Calculated properties

At the DFT-PBEsol level, orthorhombic Ti3MoAl2 in Cmmm, orthorhombic ((100) biaxial strain, ε = +1.5%) shows a volume of 16.0 Å³/atom.
According to vdW-DF2, orthorhombic Mo5CoPd3Pt in Pmm2, orthorhombic has a magnetic moment of 0.06 μB/atom.
At the PET-OMat-S (machine-learned potential) level, cubic TiVO3 in Pm-3m, cubic (remark: not the ground state) shows a longitudinal speed of sound in a polycrystal of 7.837 km/s, a transverse speed of sound in a polycrystal of 3.635 km/s and an elastic Debye temperature of 540.4 K.
At the GFN1-xTB (tight binding) level, rhombohedral Ga3Al2P4Sb in R3m, rhombohedral ((11-20) biaxial strain, ε = -1.5%) shows a volume of 22.7 Å³/atom.
Experiment gives LaCrO3 (perovskite, Pnma) an ordered moment of 2.8 μB (for Cr). At the TASK level, orthorhombic lanthanum chromite (LaCrO3) in Imma, orthorhombic shows a largest spin moment on one atom of 2.956 μB.
According to HSE06+D3(BJ), monoclinic Hf2ReS3Se3 in Cm, monoclinic ((001) biaxial strain, ε∥ = +1%, ε⊥ = 0) has a calculated band gap of 0.00 eV.
At the DFT (r2SCAN) level, rhombohedral LiCa2AgCl6 in R3, rhombohedral (at a pressure of 2 GPa) shows a volume of 23.3 Å³/atom.
At the MACE-MPA-0 (machine-learned potential) level, RhAgRu6 in P2/m shows a lowest optical phonon at the zone centre (negative if imaginary) of 51.14 cm⁻¹.